r2SCAN+rVV10 run on Mg3HgSe4 in P-43m finished: γ_(001) for the most stable termination = 0.336 J/m²
r²SCAN run on Ta₂V₂C₃ (tantalum vanadium carbide) in R-3m, face: (0 0 1) finished: γ_(001) for the most stable termination = 2.26 J/m², WF of the (001) termination with the lowest surface energy = 4.41 eV
r²SCAN run on Y₃Ga₅O₁₂ (yttrium gallium oxide) in Ia-3d finished: γ_(001) for the most stable termination = 1.445 J/m²
r2SCAN+rVV10 run on AgHg₂GaS₄ (silver mercury gallium sulfide) in I-42m finished: γ_(001) for the most stable termination = 0.306 J/m²
r2SCAN+rVV10 run on CaWO₄ (calcium tungsten oxide) in I4₁/a finished: γ_(001) for the most stable termination = 0.754 J/m²
r²SCAN run on Cd2Zn in Fm-3m finished: γ_(001) for the most stable termination = 0.611 J/m², WF of the (001) termination with the lowest surface energy = 4.04 eV